Simulation summary

4H-SiC in P63mc, vanadium (V, which isn't a vacancy) on Si's site next to interstitial F, 4H polytype, charge +1, spin 1/2, on the quasi-cubic site of Si, about C1 symmetry, nucleus: Si with 4 C at 1.82 to 1.97 Å and 1 V at 2.57 Å, 2.57 Å from the atom with the most spin / hybrid DFT (HSE06) (remark: the isotropic part lacks core polarization) / principal ²⁹Si hyperfine value (smallest in size) -16.5 MHz / principal ²⁹Si hyperfine value (middle in size) -17.0 MHz / principal ²⁹Si hyperfine value (largest in size) -18.3 MHz
Zr(NMe2)4 adsorbed on α-cristobalite SiO2(101) with 4.9 F per nm², coverage 0.61 per nm², reacted: split into ZrC6H18N3F (with F from the surface, on O and Si) and C2H6N (on Si), 1 Zr-N bond opened / ωB97M-V//r²SCAN+rVV10 (remark: not checked against measurements; other products may be lower) / reactive adsorption energy from the gas (negative if exothermic) -1.47 eV
F-43m GaP host with tellurium incorporated at 3.12% of the phosphorus lattice positions (7.7×10²⁰ cm⁻³), periodic array of neutral dopants, at the undoped r2SCAN lattice, no spin-orbit coupling / LAK on r²SCAN geometries (remark: the same calculation in HSE06 missed its lab check) / calculated change in the band gap on doping (between the host-like band edges) -0.038 eV
clean hexagonal La₂O₃(0001) surface, reaction La* + HfCl4(g) → [1 Hf in La's place, with 1 Cl adsorbed]* + LaCl3(g) at a top La atom (originally bonded to 6 O), 1.20 nm² cell / r²SCAN+rVV10 (remark: not checked against measurements) / reaction energy of the conversion -0.73 eV
terminal O atom attached to only one Hf near the a-HfO₂/monolayer WS₂ heterointerface, 1.4 Å into the amorphous HfO2 from interface 1, total charge 0, reaction: O-H → bare O + H on a nearby anion / RPBE (remark: one path at one site in one model; the end is hardly a minimum; not checked against measurements) / reverse barrier 0.00 eV / reaction energy (final less initial state) 0.73 eV
product complex of the gas-phase silylation Rh(MeCp)(chd) + SiH4 → Rh(SiH3)(chd) + MeCpH, singlet; MeCpH: 1-methylcyclopentadiene, chd: 1,3-cyclohexadiene / ωB97X-D3(BJ) / H-C distance (bond that the reaction forms) 1.10 Å / H-C Mayer bond order (bond that the reaction forms) 0.94
Ti substituting for Al at the RuAl(110)/Si-terminated 3C-SiC(111) coincidence interface, one solute atom per 1.64 nm², matched at 13:20 surface cells, rotated by 16.1°, SiC strained by 0.8% and -1.3% / RPBE (remark: the same calculation in r2SCAN missed its lab check; an idealized interface, with no sites tried inside the SiC) / Rice-Wang change in the work of separation per solute atom (negative if embrittling) (solute on the RuAl fracture surface) 0.02 eV
N vacancy close to the GaN(11̄00)/Si₃N₄ interface, 4.4 Å into the GaN from interface 2, at a site bonded to 4 Ga / hybrid DFT (HSE06) (remark: one site in one model) / net spin moment (charge state +1) 0.00 μB / shortest distance across the vacancy, Ga-Ga (charge state +1) 3.15 Å
surface reaction CH₃C(CH₂)OH* → CH₃C(CH)OH* + H* over η2-CuAl(001) (Al/Cu termination, b < c < a setting) / optB88-vdW//rev-vdW-DF2 (remark: not checked against measurements) / reaction energy (each species adsorbed separately) 0.54 eV
HF₂⁻-mediated Hf–O bond cleavage in the HfF₃-OSi(OH)₃ cluster model of hafnium silicate in aqueous solution, 3 further explicit waters, etchant at 1 mol/L, a path on which the metal first binds the new group / ωB97M-V/C-PCM//B3LYP-D4 (remark: this method missed its lab check; includes the metal's uptake of water; the metal may hold too few waters; forms with a further bridge, which can be much lower, were left out) / Gibbs energy of the second transition state relative to the separated reactants (Hf-F forms and H transfer, 25 °C) -124.3 kJ/mol / Gibbs energy of the second intermediate relative to the separated reactants (with the bond whole and a new group other than water on the metal, 25 °C) -168.4 kJ/mol / Gibbs energy of the third intermediate relative to the separated reactants (with the bond whole and a new group other than water on the metal, 25 °C) -179.8 kJ/mol
β-Si₃N₄(101̄0) (NH₂: 4.5 nm⁻², NH: 4.5 nm⁻²), band of the antisymmetric N-C stretch of CH3 bonded to N (3 modes per cell) at the reacting site after the step N-H* + Hf(NMe2)4 → N-Hf(NMe2)3* + HNMe2, 1.3 nm² cell / DFT (PBEsol) (remark: such values missed their lab check in r2SCAN+rVV10; the product may have lower forms) / harmonic wavenumber (intensity-weighted mean) 1179 cm-1
reaction Ir(C2H4)2(acac)(g) + 21/4 O2(g) → Ir(s) + 2 C2H4(g) + 4 CO2(g) + CO(g) + 7/2 H2O(g), acac: acetylacetonate / rev-vdW-DF2 (remark: this method missed its lab check, putting depositions too far uphill) / electronic reaction energy -20.59 eV / reaction free energy with each gas at 1 bar (200 °C) -23.64 eV / reaction free energy with each gas at 1 bar (300 °C) -24.26 eV / reaction free energy with each gas at 1 bar (400 °C) -24.87 eV
H interstitial defect in a-In-Ga-Sn-Zn-O (In:Ga:Sn:Zn = 2:1:1:2 at.), 145-atom sample no. 4 / r²SCAN + transition-state theory (remark: a learned potential made the glass; the activation energy is too high, to judge by measurements on In-Ga-Zn oxides) / log10 of the defect's diffusivity in cm²/s (charge +1, at 100 °C) -18.1 / log10 of the defect's diffusivity in cm²/s (charge +1, at 200 °C) -14.5 / log10 of the defect's diffusivity in cm²/s (charge +1, at 300 °C) -12.2 / log10 of the defect's diffusivity in cm²/s (charge +1, at 400 °C) -10.6
Ni(CH₂CHCH₂)₂* → Ni(CH₂CHCH₂)* + CH₂CHCH₂* on Al-terminated NiAl(100) / harmonic transition-state theory on rev-vdW-DF2 (remark: this method missed its lab check on barriers) / log10 of the forward rate constant in s⁻¹ (200 °C) 13.0 / log10 of the forward rate constant in s⁻¹ (300 °C) 13.1 / log10 of the forward rate constant in s⁻¹ (400 °C) 13.1 / log10 of the backward rate constant in s⁻¹ (300 °C, per site at unit coverages) 3.0 / log10 of the reaction probability per collision from the gas (300 °C) 0.0
hydrogen loss from adsorbed SiHCl₃ (SiHCl₃* → SiCl₃* + H*) on the Si-terminated C54-TiSi₂(111) slab carrying 3.7 preadsorbed N(CH₃)₂/nm², 1.36 nm² cell / optB88-vdW//rev-vdW-DF2 (remark: the same calculation in rev-vdW-DF2 missed its lab check on clean surfaces' barriers; the barrier may be too high, as the path starts above the reactants' lowest state; the layer rearranges into a higher form than its reference, and a lower one may exist; DFT didn't follow the whole path; the clean surface's value is doubtful) / energy of the transition state less that on the clean surface, both relative to the gas 0.93 eV
RuCp2 adsorbed on Si(100)-(2×1), with one Br on each dimer atom, coverage 0.85 per nm², intact / RPBE-D3//r²SCAN+rVV10 (remark: not checked against measurements) / adsorption energy (negative if bound) -0.57 eV
amorphous In-Ga-Zn oxide (In:Ga:Zn = 1:2:1), Ga atom (bonded to 4 O; 3.33 Å from the defect) at interstitial H (charge -1; as a hydroxyl; nearest metals Ga at 2.4 Å, Ga at 2.5 Å, In at 3.1 Å, Ga at 3.3 Å and Ga at 3.3 Å) / DFT (r2SCAN) (remark: not checked against measurements; a learned potential made the glass; metals trap two of the electrons, and in HSE06 such forms are almost never as stable as charge +1; includes a lasting rearrangement of the glass; without the cell's charged background, about 0.2 eV higher per unit of positive charge; with the core hole its sign may differ) / initial-state Ga 1s binding-energy shift (relative to its element's mean in the defect-free film) 0.29 eV / initial-state Ga 1s binding-energy shift (relative to the same atom without the defect) 0.14 eV
the reaction Ti(N(CH3)2)2Cl2* + Si* → Ti(N(CH3)2)2Cl* + SiCl* on Si/Ti-terminated Ti5Si3(0001) / harmonic transition-state theory on optB88-vdW//rev-vdW-DF2 (remark: the same calculation in rev-vdW-DF2 missed its lab check on barriers; the program warned about an electronic state; the barrier may be far too high, as the path may not begin at the reactant's lowest pose; only an estimate, as no saddle converged) / log10 of the forward rate constant in s⁻¹ (200 °C, per site at unit coverages) 2.9 / log10 of the forward rate constant in s⁻¹ (300 °C, per site at unit coverages) 4.7 / log10 of the forward rate constant in s⁻¹ (400 °C, per site at unit coverages) 5.9 / log10 of the backward rate constant in s⁻¹ (300 °C, per site at unit coverages) 4.8
an extra Zn atom in amorphous GeO2, Fermi level at mid-gap / r²SCAN+rVV10 on r²SCAN geometries (remark: not checked against measurements; a learned potential made the glass) / most stable charge state 2 e
gaseous Cr(CO)4(NMe3), name: tetracarbonyl(trimethylamine)chromium / binary-encounter-Bethe (BEB) theory on G0W0 levels//ωB97X-D3(BJ) (remark: not checked against measurements) / peak total electron-impact ionization cross section 28.3 Å² / electron energy at the peak of the ionization cross section 86 eV
aminated monoclinic HfO2(001), with 3.8 bridging NH2 and 3.8 bridging OH per nm², then modified (NH2 replaced by Br: 0.9 per nm²), recoil ejection of Br from the surface, kick along the outward normal to the Br atom, which has 1 Br-Hf bond to the surface and lies 0.19 Å below the highest atom, 1.06 nm² cell at 0 K, one trajectory after a recoil of 5.912 eV / r²SCAN molecular dynamics / force pulling the Br back (at 14.8 fs) 1.19 eV/Å / force pulling the Br back (at 28.3 fs) 1.16 eV/Å / force pulling the Br back (at 43.3 fs) 0.96 eV/Å / force pulling the Br back (at 58.3 fs) 0.86 eV/Å / force pulling the Br back (at 76.3 fs) 0.71 eV/Å / force pulling the Br back (at 92.8 fs) 0.62 eV/Å
alpha-CaF₂, oxygen–vacancy complex (O_F–V_F), charge -1, C2v symmetry, atom: the defect's O, with 4 Ca as neighbours / DFT (r2SCAN) / single-atom (Einstein) wavenumber (stiffest axis, with all other atoms held) 428 cm-1 / single-atom (Einstein) wavenumber (middle axis, with all other atoms held) 409 cm-1 / single-atom (Einstein) wavenumber (softest axis, with all other atoms held) 387 cm-1
interstitial H defect in the near-interface region of an amorphous SiO₂/monolayer MoS₂ stack, 0.4 Å into the monolayer MoS2 from interface 1, bonded to 1 O at charge +1, bonded to 1 H at charge -1 / HSE06+D3(BJ) (remark: one site in one model; a metastable level; includes a wider rearrangement of the stack; its depth differs with its charge; this method missed its lab check; includes rebonding) / vertical level above valence band of monolayer MoS2 (charge 0 to +1) 0.59 eV / relaxation energy after the vertical transition (charge 0 to +1) 1.23 eV / mass-weighted displacement ΔQ between the charge states (+1/0) 4.9 amu^½ Å
hydroxylated α-Al2O3(0001), with 15.3 bridging OH per nm², band of the bend of OH bonded to two Al and Ti (the 2nd highest in wavenumber of 4 such; one mode per cell) at the reacting site after the step O-SiMe3* + TiCl4 → O-TiCl3* + SiMe3Cl (earlier: SiMe3(NMe2) binds at O-H and loses NMe2 as HNMe2), 1.4 nm² cell / rev-vdW-DF2 (remark: not checked against measurements; the product may have lower forms) / infrared intensity (per cell, field normal to the surface) 41 km/mol
elementary step H₂O* → OH* + H* on CO-covered Mo(321) with 9.0 preadsorbed CO per nm², 1.11 nm² cell / harmonic transition-state theory on optB88-vdW//rev-vdW-DF2 (remark: the same calculation in rev-vdW-DF2 missed its lab check on clean surfaces' barriers; the layer rearranges into a higher form than its reference, and a lower one may exist; the layer has a lower arrangement that the search missed; the search may have missed a lower arrangement of the layer) / log10 of the forward rate constant in s⁻¹ (200 °C) 3.3 / log10 of the forward rate constant in s⁻¹ (300 °C) 5.1 / log10 of the forward rate constant in s⁻¹ (400 °C) 6.3
C diffusion along the (10-13)[1-210] symmetric tilt grain boundary in hcp Ru / DFT (PBEsol) (remark: the same calculation in r2SCAN missed its lab check) / activation energy including any defect formation (along [1-210]) 1.82 eV / activation energy including any defect formation (along [30-3-2]) 2.79 eV / activation energy in the easiest direction minus the bulk's 0.24 eV / activation energy in the easiest direction minus the bulk's, plus the segregation energy -1.19 eV
tetragonal rutile SnO₂, mercury on the tin site (Hg_Sn), net spin 1 μB at charge +1 and 2 μB at charge 0 / DFT (r2SCAN) (remark: one charge would lose its carrier to a band; the carrier changes its orbital on the way; such barriers missed their lab check, and real ones can be far lower) / classical capture barrier from the configuration-coordinate curves (electron capture at charge +1) 0.27 eV
amorphous oxide with a metal composition of In:Ga:Zn = 2:1:2, Zn atom (bonded to 4 O; 2.49 Å from the defect) at interstitial H (charge -1; as a hydroxyl; nearest metals Zn at 2.3 Å, Zn at 2.4 Å, In at 2.4 Å, Zn at 2.5 Å and Ga at 3.3 Å) / DFT (r2SCAN) (remark: not checked against measurements; a learned potential made the glass; it may ionize in a larger cell; metals trap two of the electrons, and in HSE06 such forms are almost never as stable as charge +1; without the cell's charged background, about 0.2 eV higher per unit of positive charge; with the core hole its sign may differ) / initial-state Zn 1s binding-energy shift (relative to its element's mean in the defect-free film) -0.05 eV / initial-state Zn 1s binding-energy shift (relative to the same atom without the defect) 0.01 eV
B occupying a lattice site of Si with additional H near the interface between a film of HfO₂ and its Si(001) substrate, 3.1 Å into the Si from interface 1, the upper (001) face of Si against HfO2 / hybrid DFT (HSE06) (remark: one site in one model; this method missed its lab check) / isotropic Si-29 hyperfine coupling of the atom with the most spin (charge state -1) -239.3 MHz
Ni₃Si (nickel silicide) in Pm3̄m, cubic, L12 structure, in tension along [100], other stresses relaxed / DFT (r2SCAN) / Young's modulus (at small strain) 234 GPa
silver interstitial in amorphous SiOCN with 11% hydrogen, charge 0, mean over cells / PBEsol on r²SCAN geometries (remark: not checked against measurements; the glass is a bond-switching model) / barrier to migrate 10 Å from its lowest site 0.93 eV
single H atom on CoAl(110) (Al/Co termination) with 13.2 preadsorbed Al per nm², 0.91 nm² cell / rev-vdW-DF2 (remark: the surface itself rearranges) / shortest bond from adsorbate H to surface Al 1.81 Å